First-principles data

Compound, Space group, System, Method, Work function Φ [eV]
Sc5Se4S(001) slab, I4/m, -, r2SCAN meta-GGA, 2.97
Ti4Ga5Al intermetallic, P4/m, (100) face, r2SCAN meta-GGA, 4.50
ZrCuSn2 intermetallic, P4/nmm, (112) face, r2SCAN meta-GGA, 4.40
rhombohedral Y2Co17(10-10) slab, -, -, r2SCAN meta-GGA, 4.06